Simulation summary

Zr4RuRh (P4/mmm), (101) surface, 6.2 Å film by HSE06 → E_vac − EF 2.9 eV